DFT results

| Compound | Symmetry | Case | Theory | NQCC of ¹¹⁵In [MHz] | Voronoi atomic spin population ρ [electrons] |
|---|---|---|---|---|---|
| bixbyite In2O3 | Ia-3 | C on O's site next to Ti on In's site, charge +2, spin 1/2, on the In site with 6 O at a mean 2.19 Å, about C1 symmetry, nucleus: In with 5 O at 2.13 to 2.22 Å and 1 C at 2.46 Å, 2.46 Å from the atom with the most spin | r2SCAN on HSE06 geometries | 134 | 0.045 |